Formula; System; Theory; Remark; Transition level above valence band of amorphous In2O3 (+3/+2) [eV]
Hf_In-H complex near the a-HfO2/a-In2O3 interface; 3.0 Å into the amorphous In2O3 from interface 1; r2SCAN meta-GGA; "one site in one model; one charge is only metastable; the glass itself may hold the carrier; the same calculation in HSE06 missed its lab check"; -0.46